Simulation summary

[HSE06] monoclinic Ga2O3, fluorine-lithium pair (F_O–Li_Ga), charge +2, spin 3/2, on the Ga site with 4 O at a mean 1.84 Å and the O site with 4 Ga at a mean 2.01 Å, about Cs symmetry, nucleus: O with 1 Li at 1.89 Å and 2 Ga at 1.89 to 2.02 Å, 2.99 Å from the atom with the most spin, mean of 2 alike (remark: the ground state is unsure): atomic p spin population ρ_p (PAW sphere) = 0.667 electrons
[PBEsol ΔSCF on HSE06 geometries] coherent Si0.5Ge0.5/Si(001) heterostructure with Si0.5Ge0.5 strained to the substrate, Si atom (bonded to 2 Si at 2.33 to 2.36 Å and 2 Ge at 2.39 to 2.43 Å; 3.9 Å from the defect's centre; 4.9 Å into the Si0.5Ge0.5 from the interface) at a Si vacancy (charge -1; spin moment 1 μB; 7.7 Å into the Si0.5Ge0.5 from the interface) in a stack (remark: atoms' shifts narrowly missed their lab check; one small model of the interface; the mean of any spin-split line; the frozen core made Si's shifts 12% too large in test molecules): ΔE_B(Si 2p) with respect to the mean E_B inside the Si0.5Ge0.5 without the defect = -0.35 eV
[DD-PBE0 on r2SCAN geometries] an extra Sn atom in porous organosilicate glass (SiCOH) with two methyl groups to three Si, charge 0, mean over cells (remark: not checked against measurements; the glass is a bond-switching model): activation barrier for moving 10 Å from the ground-state site = 2.31 eV
[binary-encounter-Bethe (BEB) theory on Hartree-Fock orbitals with an ωB97M-V threshold] gaseous GeF2Br, name: bromodifluorogermyl radical (remark: this method missed its lab check): maximum total ionisation cross section by electron impact = 7.92 Å²
[r²SCAN] Sn segregant at the Ta-terminated Ir(111)/WC-type TaN(0001) coincidence interface, most stable site, one solute atom per 1.02 nm², matched at 16:13 surface cells, rotated by 13.9°, TaN strained by 2.7% and 2.7% (remark: an idealized interface, with no sites tried inside the TaN): d_min(Sn-Ir) at the Sn solute = 2.74 Å, Bader charge on the Sn solute atom = 1.08 e, V_Voronoi of the Sn solute = 15.6 Å3
[TASK] interstitial O atom close to the interface between SiO2 and 4H-SiC(11-20), 1.7 Å into the amorphous SiO2 from interface 1, bonded to 1 O + 1 Si at charge 0, bonded to 2 Si at charge -2 (remark: one site in one model; its rebonding leaves an atom further out short of a bond; its depth differs with its charge; the same calculation in HSE06 missed its lab check): effective correlation energy U for defect charge q = -1 = 1.81 eV
[harmonic transition-state theory on r2SCAN+rVV10//rev-vdW-DF2] CH3N(CH2)CH3* → CH3N(CH2)CH2* + H*, Al/Cu-terminated θ-CuAl2(101) (remark: the same calculation in rev-vdW-DF2 missed its lab check on barriers): log₁₀ of the forward rate constant k_f (s⁻¹) at 200 °C = 3.6, log₁₀ of the forward rate constant k_f (s⁻¹) at 300 °C = 5.4, log₁₀ of the forward rate constant k_f (s⁻¹) at 400 °C = 6.7, 300 °C reverse rate constant per site at unit coverages, log10(k/s⁻¹) = 8.9
[a mean-field microkinetic model on r2SCAN+rVV10//rev-vdW-DF2 (worse than guessing on published processes)] thermally activated (plasma-free) ALD of RhAl on RhAl(110) exposing both Al and Rh, exposures in the order RhF6, Al(CH3)2Cl, H2, doses: 10 Pa for 2 s then 100 Pa for 10 s then 100 Pa for 10 s, with 5 s purges (remark: this model missed its lab check; saturation is unsure, as dense layers rebuild the surface; self-limited growth, off the film's composition, with solid AlF3 favoured; the amount may depend on the film's assumed reach; the cycles swing, perhaps falsely, and their mean is taken): net growth per cycle of aluminum at a deposition temperature of 300 °C = 0.73 atoms/nm²